Computed values

Compound & Space group & Case & Functional & Remark & Result & observed \\
\hline
CoNi2Cd & P4/mmm & - & DFT-r2SCAN & - & D(E) averaged from about 0.2 eV below to about 0.2 eV above E$_{F}$ 0.916 states/eV per atom; average Fermi velocity 2.904 10⁵ m/s; spin polarization near E$_{F}$ -68.30 %; VRH shear modulus G 56.40 GPa; VRH Young's modulus 151.2 GPa; elastic stiffness constant C$_{11}$ 227.2 GPa & - \\
Cu2ZnO3 & P-3m1 & - & MACE-MPA-0 (machine-learned potential) & - & lowest q = 0 optical phonon frequency ν$_{opt}$ (minus sign if imaginary) -155.7 cm⁻¹ & - \\
monoclinic La$_{4}$GeAsTe$_{2}$ & P2/m & - & DFT (LDA) & - & D(E) averaged from about 0.2 eV below to about 0.2 eV above E$_{F}$ 0.324 states/eV per atom & - \\
orthorhombic ordered Ba$_{0.25}$Sr$_{0.75}$O$_{2}$ & Fmmm & -1% uniaxial deformation along [001] & DFT-HSE06 & - & mean atomic volume 15.9 Å3/atom & - \\
tetragonal Fe$_{3}$GeO$_{4}$ & I$\bar{4}$2m & at p = 3 GPa & DFT-HSE06 & not the ground state & theoretical E$_{g}$ 0.00 eV & - \\
OsRuRh8 & P2/m & - & OFR2 & - & theoretical E$_{g}$ 0.00 eV & - \\
monoclinic C$_{26}$H$_{16}$O$_{2}$ & P2$_{1}$/c & - & HSE06+D3(BJ) & doubtful: the cell isn't fully relaxed & electron band mass 1.30 m0 & - \\
orthorhombic NiCo$_{3}$Ir & Imm2 & (010) in-plane biaxial strain of +1% & DFT-PBEsol & - & total magnetic moment per atom 0.00 μB/atom & - \\
cubic InIr$_{7}$ & Fm$\bar{3}$m & - & SevenNet-0 (machine-learned potential) & without LO-TO splitting & top zone-centre optical mode 181 cm⁻¹ & - \\
hexagonal Ni$_{7}$Ge & P$\bar{6}$m2 & - & rVV10 & - & total magnetic moment per atom 0.33 μB/atom & - \\
tetragonal NbTaSe & P4mm & 27% unlike-species pairs, P4mm ordering & r2SCAN+D3(BJ) & - & mean atomic volume 18.7 Å3/atom & - \\
Al5BNP3As2 & Pm & - & DFT-HSE06 & - & mean atomic volume 17.6 Å3/atom & - \\
YCrNi6 & P4/mmm & - & PET-OMat-S (machine-learned potential) & - & VRH shear modulus G 66.63 GPa; VRH Young's modulus 173.2 GPa; elastic stiffness constant C$_{11}$ 217.9 GPa; elastic stiffness constant C$_{12}$ 99.51 GPa; elastic stiffness constant C$_{13}$ 115.0 GPa; elastic stiffness constant C$_{33}$ 205.7 GPa & - \\
trigonal lead metaantimonate & P$\bar{3}$1m & (0001) in-plane biaxial strain of -3% & DFT-PBEsol & - & electron band mass 0.37 m0 & - \\
trigonal SnAg$_{4}$Au$_{5}$ & P3m1 & - & DFT (LDA) & - & theoretical E$_{g}$ 0.00 eV & - \\
cubic LiNiAs & F$\bar{4}$3m & - & DFT-PBEsol & - & mean atomic volume 13.8 Å3/atom & - \\
trigonal PdCs$_{2}$TeO$_{6}$ & P$\bar{3}$m1 & - & DFT (LDA) & - & theoretical smallest direct gap 2.506 eV & - \\
tetragonal GeTiO$_{3}$ & P4mm & at p = 8 GPa & SCAN & - & theoretical smallest direct gap 2.831 eV & - \\
orthorhombic AlPt$_{2}$ & Pmma & (100) in-plane biaxial strain of -2% & DFT-r2SCAN & - & longest Al bond length in the first coordination shell 3.019 Å; out-of-plane strain ε$_{⊥}$ for the (100) orientation 2.048 % & - \\
Nb3Si & I-4 & - & DFT-HSE06 & - & theoretical E$_{g}$ 0.00 eV & Nb3Si (phase not stated): band gap 0 eV (a metal, no gap) \\
triclinic C$_{4}$H$_{6}$Cl$_{10}$Si$_{4}$ & P$\bar{1}$ & at p = 8 GPa & DD-RSH-CAM & - & theoretical smallest direct gap 7.594 eV & - \\
orthorhombic B$_{4}$BiAsSb$_{2}$ & Amm2 & - & DFT-PBEsol & - & optical transition energy (median) 4.517 eV & - \\
CuHg2InS4 & Cm & -2.4% biaxial strain in the (100) plane & DFT-HSE06 & - & theoretical smallest direct gap 0.643 eV & - \\
monoclinic Pb$_{5}$Zn$_{3}$Se$_{4}$Te$_{4}$ & Cm & with the lattice vectors of Zn$_{3}$Hg$_{5}$Se$_{4}$Te$_{4}$ & DFT-PBEsol & - & strong-absorption edge at α = 10 × 10⁴ cm⁻¹ 0.889 eV; reflectance at 589 nm 47.94 %; n(589 nm) 4.221; absorption index k at 589 nm 2.275; n(193 nm) 1.185; absorption index k at 193 nm 2.054 & - \\